Computed values

Compound; Space group; Theory; Theoretical min. direct gap [eV]; Theoretical band gap including spin-orbit coupling [eV]
GaAgP₂S₆; #5; hybrid DFT (HSE06); 2.36; 1.99